NaAu3Zr2O6 (space group C2/m) by r2SCAN → ΔEf -2.09 eV atom⁻¹
Ba3Ir7O18 (space group R-3m) by r2SCAN → ΔEf -1.35 eV atom⁻¹
CuBe2AlO4 (space group R-3m) by r2SCAN+U → ΔEf -2.71 eV atom⁻¹
Ta5C3N3 (space group C2/m) by r2SCAN → ΔEf -0.89 eV atom⁻¹
CsCuSnO3 (space group C2/c) by r2SCAN+rVV10 → ΔEf -1.42 eV atom⁻¹
K2Pb2O3 (space group I213) by r2SCAN → ΔEf -1.42 eV atom⁻¹
CuV2O6 (space group I-42d) by HSE06 → ΔEf -2.01 eV atom⁻¹
TiMnAl (space group Cmcm) by r2SCAN → ΔEf -0.33 eV atom⁻¹
TiAl7 (space group Fm-3m) by r2SCAN → ΔEf -0.15 eV atom⁻¹
TlPd2GaSe4 (space group P4/nmm) by HSE06 → ΔEf -0.54 eV atom⁻¹
La2O2Te (space group I4/mmm) by r2SCAN+rVV10 → ΔEf -3.34 eV atom⁻¹
Nb38WO40 (space group P4) by r2SCAN → ΔEf -2.18 eV atom⁻¹
CaThGeTe (space group P4/mmm) by r2SCAN+rVV10 → ΔEf -1.25 eV atom⁻¹
Zn3Au2O6 (space group Cccm) by r2SCAN → ΔEf -0.88 eV atom⁻¹
SrNdGaO4 (space group Pna21) by rev-vdW-DF2 → ΔEf -2.85 eV atom⁻¹
GdTaO4 (space group P2/c) by HSE06 → ΔEf -3.35 eV atom⁻¹
ZrSn (space group Cmcm) by r2SCAN → ΔEf -0.50 eV atom⁻¹
Cu3Te (space group Pmmn) by r2SCAN → ΔEf 0.15 eV atom⁻¹
BaScPt3 (space group P-3m1) by r2SCAN+rVV10 → ΔEf -0.90 eV atom⁻¹
PbUO4 (space group Cmmm) by r2SCAN → ΔEf -2.59 eV atom⁻¹
Bi5As11O23 (space group P1) by r2SCAN+rVV10 → ΔEf -1.30 eV atom⁻¹
La4Ti3O12 (space group P-3) by r2SCAN → ΔEf -3.62 eV atom⁻¹
Ba5TaMo4O9F21 (space group P1) by r2SCAN → ΔEf -3.26 eV atom⁻¹
MgRuSi (space group Pnma) by r2SCAN → ΔEf -0.52 eV atom⁻¹
Y6CdTcSi8O28 (space group P1) by r2SCAN → ΔEf -3.18 eV atom⁻¹
LuAgTe2 (space group P-421m) by r2SCAN+rVV10 → ΔEf -0.99 eV atom⁻¹
LaIr2Si (space group I41/amd) by r2SCAN → ΔEf -1.08 eV atom⁻¹
CaMgSi (space group P4/nmm) by r2SCAN → ΔEf -0.48 eV atom⁻¹
VNiPd (space group Pmmn) by r2SCAN → ΔEf -0.23 eV atom⁻¹
Mg2P2Se6 (space group C2/m) by HSE06 → ΔEf -0.72 eV atom⁻¹
Ba3Pd2 (space group P63/mmc) by r2SCAN → ΔEf -0.47 eV atom⁻¹
ZrAgZn (space group P63/mmc) by r2SCAN → ΔEf -0.19 eV atom⁻¹